First-principles data

r2SCAN predicts that K3ZrNb2O9 (space group P-3m1, no. 164) has a D(E) averaged from about 0.4 eV below to about 0.4 eV above E_F of 0.389 states/eV per atom.
r2SCAN gives PdPt3Cu4 (space group Im-3m, no. 229) (remark: doubtful: the average over energy may be far from the value at the Fermi level itself, and can even change the other way) a D(E) averaged from about 0.4 eV below to about 0.4 eV above E_F of 1.132 states/eV per atom.
HSEsol predicts that Hf_{Cu}^0 in HfNiCuIn (space group P-3m1, no. 164) (supercell size: 32 atoms) has a D(E) averaged from about 0.4 eV below to about 0.4 eV above E_F of 0.398 states/eV per atom.
HSE06 gives Sc8RuCu2 (space group C2/m, no. 12) a D(E) averaged from about 0.4 eV below to about 0.4 eV above E_F of 0.446 states/eV per atom.
r2SCAN predicts that Zn_{Mg}^0 in MgLa2Zn (space group Fm-3m, no. 225) (supercell size: 32 atoms) has a D(E) averaged from about 0.4 eV below to about 0.4 eV above E_F of 0.934 states/eV per atom.
PBEsol predicts that V_{F}^0 (next to 1 Na and 1 Nb) in Cs2NaNbOF5 (space group I4mm, no. 107) (supercell size: 30 atoms) (remark: doubtful: the average over energy may be far from the value at the Fermi level itself, and can even change the other way) has a D(E) averaged from about 0.4 eV below to about 0.4 eV above E_F of 0.380 states/eV per atom.
PBEsol predicts that Ga substituting for Ge (next to 5 Ni and 4 Pt) in PtNi3Ge2 (space group P4mm) (12.5% Ga) has a D(E) averaged from about 0.4 eV below to about 0.4 eV above E_F of 0.279 states/eV per atom.
PBEsol predicts that Zn_{Ti} in A15 Ti3Au (sublattice concentration 1/24) (remark: doubtful: the average over energy may be far from the value at the Fermi level itself, and can even change the other way) has a D(E) averaged from about 0.4 eV below to about 0.4 eV above E_F of 1.083 states/eV per atom.
PBEsol gives Sn_{i}^0 in La3Zn2Sn2 (space group Immm, no. 71) (supercell size: 35 atoms) (remark: doubtful: a label or description may not fit the structure that was computed) a D(E) averaged from about 0.4 eV below to about 0.4 eV above E_F of 0.766 states/eV per atom.
LDA gives Ca_{Hf} (14-fold site) in Hf3AlN (space group Cmcm, no. 63) (with 16.7% calcium) a D(E) averaged from about 0.4 eV below to about 0.4 eV above E_F of 0.572 states/eV per atom.
LDA predicts that CaPdIn (space group P31m, no. 157) has a D(E) averaged from about 0.4 eV below to about 0.4 eV above E_F of 0.497 states/eV per atom.
r²SCAN+SOC predicts that Ge2Si3C3 (space group Pm, no. 6) has a D(E) averaged from about 0.4 eV below to about 0.4 eV above E_F of 0.168 states/eV per atom.